DFT results

## amorphous GaF3, reaction Ga(NH3)* + 3 F* → Ga vacancy + GaF3(NH3)(g) at a top Ga atom (originally bonded to 5 F), 1.39 nm² cell
rev-vdW-DF2//r2SCAN+rVV10 results
remark: not checked against measurements; one site of one small amorphous model
desorption energy of the etch product: 2.39 eV